{"formula": "tetragonal Bi₂CuO₄ (copper bismuth oxide)", "sg": "I4/mmm, tetragonal", "case": "gold incorporated on the copper sublattice, 1 out of 5", "xc": "r2SCAN+D3(BJ)-ATM", "substitutional energy [eV]": 1.12}
{"formula": "monoclinic Bi₅Sn₂In₅", "sg": "C2/m, monoclinic", "case": "germanium incorporated on the bismuth sublattice (12-fold site), 1 out of 15", "xc": "BEEF-vdW", "remark": "doubtful: it includes the strain energy of another functional's geometry", "substitutional energy [eV]": 0.60}
{"formula": "tetragonal TaPO₅", "sg": "P4/nmm, tetragonal", "case": "germanium incorporated on the phosphorus sublattice, 1 out of 8", "xc": "GGA-PBEsol", "substitutional energy [eV]": 4.84}
{"formula": "triclinic Pt₂Ta₂HfS₁₀", "sg": "P1̄, triclinic", "case": "chlorine incorporated on the sulfur sublattice (next to 1 Hf and 2 Ta), 1 out of 20", "xc": "r2SCAN+D3(BJ)", "substitutional energy [eV]": -0.23}
{"formula": "M-type lutetium tantalate", "case": "chromium incorporated on the lutetium sublattice, 1 out of 4", "xc": "r2SCAN+rVV10", "substitutional energy [eV]": 5.63}
{"formula": "hexagonal lithium manganese borate", "case": "lead incorporated on the lithium sublattice, 1 out of 6", "xc": "WC", "remark": "not the ground state; doubtful: it includes the strain energy of another functional's geometry", "substitutional energy [eV]": 5.03}
{"formula": "trigonal ordered Sc₀.₂₅In₀.₃₇₅Ga₀.₃₇₅N", "sg": "P3m1, trigonal", "case": "cadmium incorporated on the gallium sublattice (site 1 of 3), 1 out of 12", "xc": "optB88-vdW", "remark": "doubtful: it includes the strain energy of another functional's geometry", "substitutional energy [eV]": 2.75}
{"formula": "Cu3AsSe4", "sg": "I-42m", "case": "Mg substituting for As, 1 in 4", "xc": "HSE", "remark": "doubtful: it includes the strain energy of another functional's geometry", "substitutional energy [eV]": -0.81}
{"formula": "Mn2Co21B6", "sg": "Fm-3m", "case": "Zn substituting for Co (3-fold site), 1 in 21", "xc": "HSE", "remark": "doubtful: it includes the strain energy of another functional's geometry", "substitutional energy [eV]": -0.14}
{"formula": "cubic BiIn₇Au₄", "sg": "P4̄3m, cubic", "case": "zinc incorporated on the indium sublattice (site 1 of 3), 1 out of 14", "xc": "SG4", "substitutional energy [eV]": 0.34}
{"formula": "Cu2ZnSnSe4", "sg": "I-42m", "case": "Si substituting for Se, 1 in 16", "xc": "GGA-PBEsol", "substitutional energy [eV]": 2.05}
{"formula": "cubic AlCoMn₂", "sg": "F4̄3m, cubic", "case": "silver incorporated on the manganese sublattice (next to 4 Co and 4 Mn), 1 out of 16", "xc": "PET-OMat-S+D3(BJ) (machine-learned potential)", "substitutional energy [eV]": 2.38}
{"formula": "orthorhombic MgSrH₄", "sg": "Cmc2₁, orthorhombic", "case": "barium incorporated on the strontium sublattice, 1 out of 8", "xc": "SevenNet-0 (machine-learned potential)", "substitutional energy [eV]": -0.06}
{"formula": "In4NAs3", "sg": "Amm2", "case": "Ge substituting for As (site 1 of 2), 1 in 12", "xc": "GGA-PBEsol", "substitutional energy [eV]": 1.03}
{"formula": "trigonal Sn₂Ge₄SeTe₅", "sg": "P3m1, trigonal", "case": "antimony incorporated on the tin sublattice (3-fold site), 1 out of 6", "xc": "r²SCAN", "remark": "doubtful: it includes the strain energy of another functional's geometry", "substitutional energy [eV]": 1.20}
{"formula": "1T-ZrTe2", "sg": "P-3m1", "case": "Ru substituting for Zr, 1 in 9", "xc": "rVV10", "substitutional energy [eV]": 2.84}
{"formula": "beta′-Mg₉Si₅", "case": "zinc incorporated on the magnesium sublattice (4-fold site), 1 out of 18", "xc": "BEEF-vdW", "substitutional energy [eV]": 0.27}
{"formula": "trigonal ordered W₀.₅Mo₀.₅Si₂C₃", "sg": "P3m1, trigonal", "case": "aluminum incorporated on the silicon sublattice (site 1 of 4), 1 out of 16", "xc": "r2SCAN+SOC", "remark": "doubtful: it includes the strain energy of another functional's geometry", "substitutional energy [eV]": 0.34}
{"formula": "cubic SnAuZr₆", "sg": "Pm3̄, cubic", "case": "cadmium incorporated on the tin sublattice, 1 out of 4", "xc": "r2SCAN-L", "remark": "doubtful: it includes the strain energy of another functional's geometry", "substitutional energy [eV]": 1.24}
{"formula": "HfPt2Ni", "sg": "P4/mmm", "case": "Fe substituting for Hf, 1 in 8", "xc": "r2SCAN+rVV10", "substitutional energy [eV]": 2.72}
{"formula": "InSnBr3", "sg": "R3c", "case": "Pb substituting for In, 1 in 6", "xc": "LDA", "remark": "doubtful: it includes the strain energy of another functional's geometry", "substitutional energy [eV]": 0.89}
{"formula": "W3MoSSe7", "sg": "Pm", "case": "As substituting for Se (site 6 of 7), 1 in 14", "xc": "LDA", "remark": "doubtful: it includes the strain energy of another functional's geometry", "substitutional energy [eV]": 1.49}
{"formula": "rhombohedral La₄Ba₃O₉", "sg": "R3, rhombohedral", "case": "phosphorus incorporated on the oxygen sublattice (site 3 of 3), 1 out of 18", "xc": "r²SCAN", "substitutional energy [eV]": 5.11}
{"formula": "2H-BaNiO3", "sg": "P63/mmc", "case": "Se substituting for Ni, 1 in 6", "xc": "WC", "remark": "doubtful: it includes the strain energy of another functional's geometry", "substitutional energy [eV]": 2.79}
{"formula": "rhombohedral Al₃In₄PAs₆", "sg": "R3m, rhombohedral", "case": "tin incorporated on the indium sublattice (site 1 of 4), 1 out of 12", "xc": "LDA", "remark": "doubtful: it includes the strain energy of another functional's geometry", "substitutional energy [eV]": 0.96}
{"formula": "tetragonal ordered Cd₀.₂₅Hg₀.₂₅Zn₀.₅S", "sg": "P4̄2m, tetragonal", "case": "silver incorporated on the zinc sublattice, 1 out of 8", "xc": "GGA-PBEsol", "substitutional energy [eV]": 2.12}
{"formula": "gamma-molybdenum monocarbide", "case": "tin incorporated on the molybdenum sublattice, 1 out of 18", "xc": "r2SCAN+SOC", "remark": "doubtful: it includes the strain energy of another functional's geometry", "substitutional energy [eV]": 5.42}
{"formula": "hexagonal close-packed titanium", "case": "substitutional nickel, 1 out of 36", "xc": "r2SCAN+rVV10", "substitutional energy [eV]": 0.12}
{"formula": "orthorhombic Mg₂SiO₄ (magnesium orthosilicate)", "sg": "Cmc2₁, orthorhombic", "case": "rhenium incorporated on the magnesium sublattice (4-fold site), 1 out of 12", "xc": "LDA", "remark": "doubtful: it includes the strain energy of another functional's geometry", "substitutional energy [eV]": 9.28}
{"formula": "zinc-blende silicon carbide", "case": "gold incorporated on the silicon sublattice, 1 out of 27", "xc": "PET-OMat-S+D3(BJ) (machine-learned potential)", "substitutional energy [eV]": 6.36}
{"formula": "orthorhombic HfInAgS₄", "sg": "Imma, orthorhombic", "case": "germanium incorporated on the indium sublattice, 1 out of 4", "xc": "LDA", "remark": "doubtful: it includes the strain energy of another functional's geometry", "substitutional energy [eV]": 0.92}
{"formula": "rhombohedral AlCo₃Sc₂", "sg": "R3̄m, rhombohedral", "case": "cadmium incorporated on the aluminum sublattice, 1 out of 4", "xc": "GGA-PBEsol", "remark": "doubtful: it relaxed to a cell whose proportions differ from the given one's by over 8%", "substitutional energy [eV]": 1.93}